DFT results

1. amorphous SiO2 with a surface Si-CH3 density of 4.1 nm⁻², O atom (bonded to C and Hf, and to Si of the surface) of intact adsorbed Hf(OMe)4, coverage 0.69 per nm²: HSE06 ΔSCF on r2SCAN+rVV10 geometries (remark: its lab check passed, but had no case like this; one small patch, and a learned potential made the glass) O 1s XPS peak position on a binding-energy scale zeroed at the adsorbate-free surface's vacuum level and calibrated with one measured line 537.80 eV, O 1s chemical shift referenced to the substrate's own O 1s line 0.52 eV